Simulation summary

Compound, Space group, Functional, Remark, E_form [eV atom⁻¹], measured
trigonal GaAlN₂, "P3m1, no. 156", DFT (PBE), -, -0.91, -
trigonal InAl₅N₆, "P3m1, no. 156", DFT (PBEsol), -, -1.21, -
cubic Zn₂PbO₄, "Fd3̄m, no. 227", SevenNet-0+D3(BJ) (machine-learned potential), -, -1.18, -
TaNbO5, Cmmm, DFT (r2SCAN), doubtful: it includes the strain energy of another functional's geometry, -2.76, -
ScTiCo4, F-43m, SevenNet-0 (machine-learned potential), -, -0.36, -
rhombohedral AgCoAsCl, "R3m, no. 160", DFT (r2SCAN), doubtful: it includes the strain energy of another functional's geometry, -0.19, -
orthorhombic PtPdSi₂, "Pmc2₁, no. 26", PET-OMat-S (machine-learned potential), -, -0.60, -
Gd2FeGa8, P4/mmm, PBE+U, -, -0.42, -
trigonal Ga₂NP, "P3m1, no. 156", PET-OMat-S (machine-learned potential), -, -0.24, -
hexagonal BaSnS₃, "P6₃/mmc, no. 194", MACE-MPA-0 (machine-learned potential), -, -1.04, -
tetragonal TaNbN, "P4/nmm, no. 129", DFT (r2SCAN), -, -0.83, -
orthorhombic Cu₂Se, "Cmcm, no. 63", DFT (PBE), -, -0.04, "Cu2Se (α): formation enthalpy -59.3 kJ/mol (298.15 K, direct synthesis calorimetry)"
hexagonal ReMoS₄, "P6̄m2, no. 187", rev-vdW-DF2, -, -0.78, -
rhombohedral AgSbS₂, "R3̄m, no. 166", SCAN, doubtful: it includes the strain energy of another functional's geometry, -0.19, "AgSbS2 (phase not stated): formation enthalpy -103 kJ/mol (298 K, EMF)"
tetragonal Al₂Au, "I4/mcm, no. 140", DFT (PBEsol), -, -0.25, "Al2Au (α): formation enthalpy -126.4 kJ/mol, or -0.4367 eV/atom"
monoclinic GaAlSe₃, "Cm, no. 8", DFT (PBEsol), -, -0.62, -
Ce3SnO8, P4/mmm, MACE-MPA-0 (machine-learned potential), -, -3.07, -
Si5Sn, R32, DFT (PBEsol), -, 0.35, -
tetragonal GeS2, I-42d, DFT (PBE), -, -0.30, GeS2 (phase not stated): formation enthalpy -125.4 kJ/mol (298 K)
orthorhombic ZrHf₇Si₈, "Pmmm, no. 47", DFT (r2SCAN), -, -0.46, -
InAlSn4O2, P-6m2, DFT (PBEsol), -, -0.41, -
trigonal LaScO₃, "P3m1, no. 156", WC, -, -3.52, -
tetragonal SnGeO₄, "I4̄m2, no. 119", DFT (PBEsol), -, -1.52, -
Sc2GaAlO6, P-6m2, DFT (LDA), doubtful: it includes the strain energy of another functional's geometry, -3.33, -